Compound	Symmetry	Case	Theory	q_Bader(Zn) for one atom 2.8 Å from the defect center [e]	O QTAIM charge (single atom, 3.4 Å from the defect centre, lower-valued of 2 site types there) [e]	Partial charge q from Bader analysis of one O atom 3.4 Å away from the defect center, the higher in signed value of 2 types there [e]	q_Bader(Zn) for one atom 3.5 Å from the defect center [e]	q_Bader(Zn) for one atom 4.0 Å from the defect center [e]	q_Bader(Zn) for one atom 4.1 Å from the defect center [e]
wurtzite ZnO	P63mc	Al on Zn's site next to Cu on Zn's site, charge 0	r²SCAN	1.28	-1.44	-1.24	1.27	1.26	1.27